Calculated properties

Calculations on wurtzite GaN with Sc on 8.33% of the cation sites (stress-free, one quasi-random Ga44Sc4N48 cell, single domain) with DFT (PBEsol) (remark: not checked against measurements) yield a stress-form piezoelectric constant (e33) of 0.95 C/m2, a stress-form piezoelectric constant (e31) of -0.46 C/m2, a stress-form piezoelectric constant (e15) of -0.29 C/m2 and an e31,f piezoelectric coefficient of a substrate-clamped film of -0.75 C/m2.
Calculations on Sr-Si co-doped wurtzite GaN with 4.17% Sr and 4.17% Si on the cation sites (stress-free, one quasi-random Ga44Sr2Si2N48 cell, single domain) with r2SCAN+rVV10 (remark: not checked against measurements) yield a stress-form piezoelectric constant (e33) of 0.77 C/m2, a stress-form piezoelectric constant (e31) of -0.40 C/m2, a stress-form piezoelectric constant (e15) of -0.34 C/m2 and an e31,f piezoelectric coefficient of a substrate-clamped film of -0.61 C/m2.
With r2SCAN+rVV10, we obtain for polar orthorhombic HfO$_2$ (space group 29) with a cation-site C fraction of 6.25% (stress-free, one quasi-random Hf30C2O64 cell, single domain, axis 1 the long one and 3 along the polarization as counted from fluorite) (remark: not checked against measurements) a stress-form piezoelectric constant (e33) of -0.73 C/m2, a stress-form piezoelectric constant (e31) of -1.28 C/m2, a stress-form piezoelectric constant (e32) of -1.11 C/m2, a stress-form piezoelectric constant (e15) of -0.20 C/m2 and a stress-form piezoelectric constant (e24) of 0.50 C/m2.
Calculations on wurtzite Zn0.67Mg0.33O with Zr on 2.08% of the cation sites and compensating vacancies on 2.08% of the cation sites (stress-free, one quasi-random Zn30Mg16ZrO48 cell, single domain) with HSE06 hybrid DFT (remark: not checked against measurements) yield a stress-form piezoelectric constant (e33) of 1.60 C/m2, a stress-form piezoelectric constant (e31) of -0.51 C/m2, a stress-form piezoelectric constant (e15) of -0.37 C/m2 and an e31,f piezoelectric coefficient of a substrate-clamped film of -1.49 C/m2.